With B3LYP-D4/C-PCM with no outer waters, we obtain for aqueous [Hf(C4H3O6)(H2O)5]⁺ (dodecahedral, singlet, ligand bound by 1 alcohol O and 2 carboxyl O, protonated at alcohol O; ligand, in any protonation state: L-tartrate) a Hf–O_alcohol distance to the ligand of 2.021 Å, a shortest distance from Hf to a coordinated carboxyl O atom of 2.159 Å, a longest Hf–O coordination bond length to a carboxyl donor atom of 2.187 Å, a shortest hafnium–water bond length of 2.268 Å and a maximum Hf–O(water) bond length of 2.343 Å.